Calculated properties

## SnSiO4 (space group Cmmm), -0.8% biaxial strain in the (100) plane
GGA-PBE results
remark: without LO-TO splitting
highest zone-center phonon: 817 cm-1

## Pb2ZrSnO6 (space group I4mm), +0.5% biaxial strain in the (001) plane
GGA-PBE results
energy relative to the unstrained cell: 0.409 meV/atom
mean in-plane stress, positive in tension: 1.144 GPa